Calculated properties

C24H36N2NiO8 (P1, no. 1)
functional: r²SCAN+rVV10
closest H–O contact distance: 0.97 Å
closest H–C contact distance: 1.08 Å
closest C–O contact distance: 1.25 Å
C–C nearest-neighbor distance: 1.39 Å
closest N–C contact distance: 1.47 Å
closest Ni–O contact distance: 2.00 Å